When InAuSn (I4/mmm) is calculated with LAK, the electronic DOS in a window of about ±0.2 eV centered on the Fermi energy is 0.412 states/eV per atom. We ran r2SCAN meta-GGA on Nb5VMo2 (C2) (-3% strain applied along the [100] axis) and found that its electronic DOS in a window of about ±0.2 eV centered on the Fermi energy is 0.927 states/eV per atom, its energy difference ΔE with respect to the unstrained lattice is 4.015 meV/atom and its stress along the uniaxial loading direction (positive for tension) is -3.839 GPa.